Calculated properties

crystal  space group  system  theory  remark  result
W(110) (clean surface)  -  reaction [C4H7O]* + Mo(NtBu)2(NMe2)2 → NMe2* + [C4H7O]Mo(NtBu)2(NMe2)* (Mo(NtBu)2(NMe2)2 = bis(tert-butylimido)bis(dimethylamido)molybdenum) at a full inhibitor layer of butanal (bound by butanal → C4H7O* + ½ H2; 4.0 per nm²), less one molecule per cell,, 1.48 nm² cell  r2SCAN+rVV10  not checked against measurements; an unconfirmed saddle; its electronic state is in doubt  ETS relative to the separated reactants 0.91 eV; ΔE‡ (from the adsorbed state) 2.00 eV
the reaction Ta(CO)2* → Ta(CO)* + CO* on Si-terminated TaSi2(10-12)  -  -  harmonic transition-state theory on optB88-vdW//rev-vdW-DF2  the same calculation in rev-vdW-DF2 missed its lab check on barriers; the barrier may be too low, as DFT didn't follow the whole path  log10 kf(200 °C) in s⁻¹ 6.7; log10 kf(300 °C) in s⁻¹ 7.7; log10 kf(400 °C) in s⁻¹ 8.3
aminated monoclinic HfO2(001), with 3.8 bridging NH2 and 3.8 bridging OH per nm²  -  band of the wag of NH2 bonded to two Hf (mixed with the twist of NH2 bonded to two Hf; 4 modes per cell), 1.1 nm² cell  r2SCAN+rVV10  such values missed their lab check in r2SCAN+rVV10  min. harmonic freq. in the band 720 1/cm; maximum harmonic wavenumber among the band's modes 735 1/cm
monoclinic ZrO2  P21/c, No. 14  nitrogen interstitial defect (N_i), charge 0, spin 1/2, about C1 symmetry, nucleus: O with 3 Zr at 2.05 to 2.13 Å, 3.68 Å from the atom with the most spin  r2SCAN on HSE06 geometries  this charge is never the stable one; in a test radical the isotropic part was over 25% off the all-electron value  ¹⁷O isotropic hyperfine coupling constant -3.16 MHz; ¹⁷O dipolar hyperfine coupling T (A∥ = a_iso + 2T) -1.79 MHz
gas-phase ion-pair formation e⁻ + PdCp(allyl) → PdCp⁺ + allyl⁻ + e⁻  -  -  ωB97M-V//ωB97X-D3(BJ)  not checked against measurements  thermochemical reaction threshold ΔE(0 K) 9.28 eV
CH2C(CH)CCH* ⟶ CH2C(C)CCH* + H* dissociation on the mixed Ru/Si-terminated (110) facet of RuSi (CsCl type)  -  -  rev-vdW-DF2  this method missed its lab check; the surface itself rearranges  activation barrier relative to the adsorbed reactant 1.05 eV
the aqueous cleavage of the Si-Si bond of SiH2-SiH2 in the ring SiH2(SiH2)4 (a cluster model of amorphous silicon) by HF2⁻  -  3 further explicit waters, etchant at 1 mol/L, associative path  ωB97M-V/SMD//B3LYP-D4  this method missed its lab check; no saddle was found, so a constrained structure stands in for it  electronic energy of the second transition state (Si–Si bond breaking) with respect to the isolated reactants 25.3 kJ mol⁻¹; electronic energy of the third transition state relative to the separated reactants (Si-F forms and 2 H transfers) 25.3 kJ/mol
interstitial Mo atom in fluorinated silicate glass (SiOF) containing 7% F  -  charge +1, Fermi level at mid-gap, mean over cells' lowest sites  HSE06 on r2SCAN geometries  not checked against measurements; the glass is a bond-switching model  solution energy relative to an isolated Mo atom -1.41 eV
Si-H bond cleavage in Si(GeH3)F2-H (SiGe cluster model) by aqueous HF  -  3 further explicit waters, etchant at 1 mol/L, associative path  ωB97M-V/SMD//B3LYP-D4  this method missed its lab check  electronic energy of the pre-reaction complex with respect to the separated reactants -22.6 kJ mol⁻¹; electronic energy ΔE of transition state 1 (hydrogen transfer and Si–F bond formation) referenced to the free reactants -20.3 kJ mol⁻¹; electronic energy change on forming the intermediate adduct from the isolated reactants -44.4 kJ mol⁻¹; electronic energy change from the separated reactants to the second transition state, in which the Si–H bond is cleaved and H is transferred 13.9 kJ mol⁻¹; electronic energy of the exit-channel complex relative to the separated-reactant asymptote -108.0 kJ mol⁻¹
intralayer H interstitial in free-standing monolayer InSe  -  -  HSE06 hybrid DFT  such values missed their lab check  transition level ε(+/-) measured from the VBM 1.60 eV; transition level ε(+/-) measured down from the CBM 0.67 eV; ε(+1/-1) vs. vacuum -4.84 eV
(101)-oriented alpha-cristobalite SiO2 with 4.9 Q3 Si-OH surface sites per nm²  -  band of the bend of OH bonded to Si (2 modes per cell) at the reacting site after the step O-H* + Si(nPr)Cl3 → O-SiCl3* + C3H8, 1.6 nm² cell  r2SCAN+rVV10  such values missed their lab check in r2SCAN+rVV10; the product may have lower forms; less sure, as it couples to atoms that were held  intensity-weighted ⟨ν̃_harm⟩ 862 1/cm; ν̃_harm with H replaced by ²H 640 1/cm
cleavage of the Ge-H bond in GeH(GeH3)2-H (Ge cluster model) by aqueous OH⁻  -  6 further explicit waters, etchant at 1 mol/L, direct path with no adduct  ωB97M-V/C-PCM//B3LYP-D4  this method missed its lab check; no saddle was found, so a constrained structure stands in for it  Gibbs free energy of the first transition state (Ge-O bond formation and Ge-H bond cleavage) relative to the separated reactants at 25 °C 126.4 kJ mol⁻¹
a-InZnO (In:Zn = 5:1)  -  In atom (bonded to 5 O; 3.48 Å from the defect) at interstitial H (charge +1; as a hydroxyl; nearest metals In at 2.6 Å, In at 2.7 Å, In at 2.7 Å, In at 2.8 Å and In at 3.0 Å)  r2SCAN meta-GGA  such values missed their lab check, which had only other elements; a learned potential made the glass  QCC C_Q for In-115 135 MHz; electric field gradient asymmetry parameter 0.88
freestanding (01-12)-oriented α-Al2O3 (corundum structure, R-3c) film 8 cation layers thick  -  indexed on a 4.8 × 4.8 × 13.0 Å cell, with 1 H2O taken up on each face per 24 Å² cell  PBEsol on r2SCAN+rVV10 geometries  not checked against measurements  formation energy from bulk corundum (α, R-3c) and free H2O molecules at 0 K 144.7 meV per cation
the gas-phase reaction [Hf(NMe2)4]2 → 2 Hf(NMe2)4  -  -  ωB97M-V//PBE0-D3(BJ)  not checked against measurements  ΔH_298K of dissociation 76.5 kJ mol⁻¹; Gibbs free energy of reaction at 298 K and 1 bar -8 kJ mol⁻¹; Gibbs free energy of reaction at 500 K and 1 bar -61 kJ mol⁻¹; Gibbs free energy of reaction at 700 K and 1 bar -111 kJ mol⁻¹
interstitial Cl in the subsurface of Al-terminated RuAl(100)  -  1.4 Cl atoms/nm², most stable site 2.15 to 4.3 Å deep  RPBE on rescaled rev-vdW-DF2 geometries  the same calculation in rev-vdW-DF2 missed its lab check on pure metals  solution energy E_sol of Cl relative to HCl(g) − ½ H2(g) (E_sol < 0 exothermic) 5.97 eV; energy difference ΔE with respect to Cl at the surface adsorption site 7.65 eV
amorphous InGaZnO4 with a low mass density of 5.53 g cm⁻³  -  H atom (neighbours In at 1.92 Å (which has 5 O), In at 1.95 Å (5 O); nearest O at 2.85 and 2.86 Å) at an O vacancy holding two H (charge +2; as one H on metal and a hydroxyl; the missing O was bonded to 2 In and 1 Zn; nearest metals In at 2.1 Å, In at 2.1 Å, Zn at 2.6 Å, Zn at 3.6 Å and Zn at 3.6 Å)  HSE06 on r2SCAN geometries  such values missed their lab check, which had only other elements; a learned potential made the glass  electric quadrupole coupling constant C_Q of the ²H nucleus 0.060 MHz; electric field gradient asymmetry parameter 0.15
Si0.5Ge0.5(100)-(2×1), with one H on each dimer atom  -  etch step (*GeH)(*Si)2SiH + HCl(g) → (*GeH)(*Si)SiHCl + *SiH (HCl breaking the Si-Si back bond), at the Si that starts bonded to H at 1.49, Si at 2.35, Si at 2.36 and Ge at 2.46 Å, whose 2.36 Å bond breaks, 1.22 nm² cell  r2SCAN+rVV10  not checked against measurements; one random arrangement of the alloy  reactant adsorption energy (negative if bound) -0.18 eV; product energy relative to the separated reactants -0.33 eV
parallel bilayer of PtS2 on H-MoTe2 in AbA AbC stacking  -  sites lettered from the bottom, anions in capitals, strained to a common lattice  optB86b-vdW  not checked against measurements  electrostatic potential jump from the vacuum below to the vacuum above -159.7 mV
H-passivated Si(100)-2×1 surface with H–Si–Si–H dimers  -  ordered monolayer of the alkene C10H20 (Si-H* + R-CH=CH2 → Si-CH2CH2R*, R = octyl), 3.38 molecules per nm², 2 per cell  rev-vdW-DF2  this kind of calculation missed its lab check; such tilts were far too large  average inclination of the tails to the substrate normal 57 degrees
N dangling bond (backed by three Ga) with S in place of the N near the interface of SiO2 on the polar faces of GaN  -  1.0 Å into the GaN from interface 2, the N face, (000-1), of GaN against SiO2  HSE06 hybrid DFT  one site in one model; shallow levels aren't counted  sole stable charge state within the GaN band gap 0.00 e
WC  P-6m2  O trapped at a vacancy of W, O next to 5 W and 1 C, host C displaced off the lattice sites  PBEsol on rescaled r2SCAN geometries  not checked against measurements  Eb of interstitial O to the vacancy (no ZPE, Eb > 0 for attraction) 4.44 eV; vacancy trap binding energy for the oxygen interstitial (attraction positive, r2SCAN ZPVE included) 4.49 eV
amorphous Co65Al35  -  melt-quenched, begun with parallel moments, atoms at rest, two spin channels in parallel  PBEsol + Kubo-Greenwood  this method missed its lab check on glasses; spin mixing could raise it; one sample is partly crystalline; a learned potential made the glass  electrical resistivity in the T → 0 limit 109 μΩ-cm
reaction Ni(EtCp)* → Ni* + (EtCp)* on Ni(111)  -  -  optB88-vdW//rev-vdW-DF2  the same calculation in rev-vdW-DF2 missed its lab check; the saddle has no imaginary mode on a rigid slab; DFT didn't follow the whole path  activation barrier relative to the adsorbed reactant 0.71 eV
aqueous conversion of [Hf(C2H2O3)(OH)2(H2O)3] (pentagonal bipyramidal, singlet, ligand bound by 1 alcohol O and 1 carboxyl O) to [Hf(C2H2O3)(OH)2(H2O)2] (octahedral, singlet, ligand bound by 1 alcohol O and 1 carboxyl O)  -  balanced by liquid water; ligand, in any protonation state: glycolate  ωB97M-V/SMD//B3LYP-D4 with 12 explicit outer waters and a learned potential's vibrations  not checked against measurements; unsure by about 10 kJ/mol  standard free energy change ΔG° at 25 °C 4.0 kJ mol⁻¹
reaction Ru(PhEt)(chd)* → Ru(PhEt)* + chd* on Ru(0001) precovered with 1.3 PhEt per nm²  -  1.59 nm² cell, PhEt: ethylbenzene, chd: 1,3-cyclohexadiene  r2SCAN+rVV10//rev-vdW-DF2  the same calculation in rev-vdW-DF2 missed its lab check on clean surfaces' barriers; the path may rise further; any barrier to entering the layer is left out; only an estimate, as no saddle converged  apparent activation energy relative to the gas-phase reactant -0.71 eV
elementary step AlCl4* + * → AlCl3* + Cl* on θ-CuAl2(001) with Al termination  -  -  RPBE//rev-vdW-DF2  -  activation barrier relative to the adsorbed reactant 0.18 eV
gas-phase reaction WHBr4 → WBr3 + HBr  -  -  transition-state theory on r2SCAN-D4//PBE0-D3(BJ)  not checked against measurements; the products need a change of spin  log10 of the HPL rate constant k∞ in s⁻¹ at 200 °C -8.1; log10 of the HPL rate constant k∞ in s⁻¹ at 300 °C -4.2; log10 of the HPL rate constant k∞ in s⁻¹ at 400 °C -1.4
W_Ga near the a-Al2O3/a-InGa3Zn2O8 interface  -  0.6 Å into the amorphous InGa3Zn2O8 from interface 1  HISS  one site in one model; one charge is only metastable; the glass itself may hold the carrier; includes a wider rearrangement of the stack; the same calculation in HSE06 missed its lab check  +3/+2 trap level above the valence band edge of amorphous InGa3Zn2O8 3.95 eV; +3/+1 trap level above the valence band edge of amorphous InGa3Zn2O8 3.91 eV; +2/+1 trap level above the valence band edge of amorphous InGa3Zn2O8 3.86 eV
monoclinic (P21/c) ZrO2 with Gd on 3.12% of the cation sites, Ga on 3.12% of the cation sites and compensating vacancies on 1.56% of the O sites  -  stress-free, one quasi-random Zr30GdGaO63 cell  r2SCAN+rVV10  -  mean static relative permittivity at constant strain 19.8; minimum principal value of the static relative permittivity tensor at fixed strain 16.9; intermediate principal static dielectric constant at constant strain 20.7; highest principal component of the static clamped-strain permittivity 21.8
clean C54-TiSi2(001)  -  C atom (bonded to 3 H and C) of intact adsorbed Pt(MeCp)Me3, coverage 0.64 per nm²  RPBE ΔSCF on r2SCAN+rVV10 geometries  its lab check passed, but had no case like this; the thin slab distorts; the surface is metastable, as it has a lower form; partly dissociated, with a bond stretched by over 18%; at best metastable, as a reacted form is lower  EB(C 1s) (EF = 0, calibrated to one experimental line) 285.14 eV
amorphous phase of In-Ga-Zn-O with 1:1:2 cation stoichiometry  -  O atom (bonded to 3 In and 1 Zn at 2.03 to 2.33 Å), defect-free, quenched sample 4  LAK on r2SCAN geometries  such values missed their lab check; a learned potential made the glass  nuclear quadrupole coupling constant C_Q of ¹⁷O -3.16 MHz